First-principles data

r2SCAN+rVV10 predicts that the reaction N(surface) + 3 HF(g) → 3 F(surface) + NH3(g) on (0001) surface of β-Si₃N₄ at initial F and NH coverages of 6.0 and 6.0 nm⁻², respectively, after substitution of 3 F for each of 1.3 N atoms per nm² (surface area of 1.50 nm² per cell) (remark: not checked against measurements; a rebuilt layer, which a real surface needn't reach) has a mean ΔE_rxn from 0.7 nm⁻² up to this coverage of -2.67 eV.
hybrid DFT (HSE06) gives a native N interstitial adjacent to Mn substituting for Ga (Nᵢ–Mn(Ga)) in wurtzite GaN in No. 186 (charge +1, spin 2, about Cs symmetry, nucleus: N with 1 N at 1.27 Å, 2 Ga at 2.01 Å and 1 Mn at 2.03 Å, part of the defect, 2.03 Å from the atom with the most spin) (remark: a state with opposed spins is lower; not HSE06's ground state) a principal component of A(¹⁴N) with the smallest absolute value of -0.04 MHz, an intermediate-magnitude principal value of the ¹⁴N hyperfine tensor of -4.03 MHz, a largest-magnitude principal value of the ¹⁴N hyperfine tensor of 11.3 MHz and a core-polarization contribution to the ¹⁴N isotropic hyperfine coupling constant of -2.34 MHz.
r2SCAN+rVV10 predicts that planar-constrained hexagonal h-ZnO doped with Al on 12.5% of cation sites and charge-balanced by 6.25% cation vacancies (unstressed, disorder represented by a single Zn₃₉Al₆O₄₈ quasirandom cell) has a Zn effective coordination number of 4.4, a mean Zn bond length of 2.012 Å, an Al effective coordination number of 4.6, a mean Al bond length of 1.845 Å, an O effective coordination number of 4.0 and a mean O bond length of 1.978 Å.
DD-PBE0 on HSE06 geometries predicts that Pd on Ti's site in tetragonal SrTiO3 in I4/mcm (charge -1, spin 1/2, about C1 symmetry, nucleus: Ti with 6 O at 1.80 to 2.06 Å, 3.91 Å from the atom with the most spin) (remark: some of the distortion may be the host's own) has a net spin within the atom's Voronoi cell of 0.032 electrons.
DFT (r2SCAN) predicts that an In atom (bonded to 6 O; 2.95 Å from the defect) at interstitial H (charge +1; as a hydroxyl; nearest metals Ga at 2.4 Å, In at 2.5 Å, In at 2.8 Å, In at 2.9 Å and In at 3.0 Å) in amorphous In-Ga-Zn-O (In:Ga:Zn = 3:2:1) (remark: not checked against measurements; a learned potential made the glass; without the cell's charged background, about 0.2 eV higher per unit of positive charge; with the core hole its sign may differ) has an initial-state In 1s binding energy relative to the average for indium in the defect-free film of 0.17 eV and an initial-state In 1s core-level binding energy shift relative to the same atom in the defect-free structure of 0.16 eV.
LAK on r2SCAN geometries gives Nb:MgZnO₂ (Pmc2₁) at [Nb] = 6.6×10²⁰ cm⁻³, i.e. 3.12% of the Zn sites (ordered alloy, neutral dopants in a periodic supercell, undoped r2SCAN lattice parameters, without SOC) (remark: not checked against measurements; one dopant per cell can't show mixed charge states) a no. of mobile electrons per dopant atom of 1.
LAK ΔSCF on r2SCAN geometries predicts that an O atom (neighbours Ga at 1.83 Å (which has 4 O), Ga at 1.91 Å (4 O), Zn at 2.00 Å (5 O); 2.59 Å from the defect) at an O vacancy (charge 0; the missing O was bonded to 3 Ga; nearest metals Ga at 1.5 Å, Ga at 1.8 Å, Ga at 2.4 Å, Zn at 3.2 Å and Ga at 3.5 Å) in non-crystalline Ga-Zn oxide of metal composition Ga:Zn = 5:1 (remark: not checked against measurements; a learned potential made the glass) has a XPS chemical shift ΔE_b of the O 1s level relative to its mean in the defect-free film of 0.27 eV.
RPBE on r2SCAN+rVV10 geometries gives a shorted capacitor of polar (Pca21) ZrO2 (001) between Mo(110) electrodes (8 cation planes thick, bcc Mo strained to fit the film, abrupt single-domain model, polarization counted from cubic fluorite, with 1/2 H added for each outermost cation at its top interface, at the top electrode) (remark: the same calculation in r2SCAN+rVV10 missed its lab check; includes any change in the interface's bonding) a change in electron Schottky barrier height on polarization reversal (P away from minus toward the electrode) of 0.20 eV.
hybrid DFT (HSE06) predicts that P substituting for Si adjacent to C substituting for O (P(Si)–C(O)) in low quartz (SiO₂) (total spin moment of 1 μB in the +2 charge state and 2 μB in the +1 charge state, with a metastable structure in the +1 charge state) (remark: one charge is never the lowest (negative U); it has rearranged away from the named sites; a lower electronic state was found; the pair isn't bound at some charges; such values missed their lab check) has a lattice relaxation energy in charge state +2, starting from the relaxed structure of charge state +1 of 2.01 eV and a lattice relaxation energy in charge state +1, starting from the relaxed structure of charge state +2 of 2.92 eV.
r2SCAN ΔSCF on r2SCAN+rVV10 geometries predicts that a surface Ru atom (bonded to 9 Ru, and to C of the adsorbate; level with the adsorbate-free surface's top heavy atom) beside the adsorbed product of the step Ru(EtCp)2 → Ru(EtCp)* + EtCp* on bare Ru(0001) (coverage 0.99 per nm²) (remark: its lab check passed, but had no case like this; the product may have lower forms) has a Ru 3d5/2 binding energy (referenced to the Fermi level, calibrated to one measured line) of 279.71 eV, a Ru 3d5/2 relative binding energy (substrate line set to zero) of -0.28 eV, a Ru 3d5/2 core-level shift excluding final-state screening, relative to the same line of the substrate of -0.27 eV and a final-state component of the Ru 3d5/2 CLS (referenced to the substrate line) of -0.01 eV.
r2SCAN+rVV10 predicts that the etch step (*Ge)GeH2Cl + HF(g) → *GeH + GeH2ClF(g) (HF breaking the last Ge-Ge back bond) on Ge(111) with a monolayer of H (one on each outermost Ge atom) (simulation cell of 1.25 nm²) (remark: not checked against measurements) has an E_ads of the reactant (negative if bound) of -0.32 eV, an E(separated products) − E(separated reactants) of 0.09 eV, a final-state energy relative to the separated reactants (products still adsorbed) of -0.08 eV and an E_des of the gaseous product of 0.18 eV.
r2SCAN+rVV10//rev-vdW-DF2 predicts that the reaction MoCp2Cl2(g) + 5/3 O2(g) → Mo(s) + 4/3 CpH(g) + 10/3 CO(g) + 2 HCl(g) (remark: this method missed its lab check, putting depositions too far uphill) has a ΔE_el for the reaction of -1.19 eV, a free energy change of the reaction at 200 °C, 1 bar of each gas of -4.70 eV, a free energy change of the reaction at 300 °C, 1 bar of each gas of -5.34 eV and a free energy change of the reaction at 400 °C, 1 bar of each gas of -5.98 eV.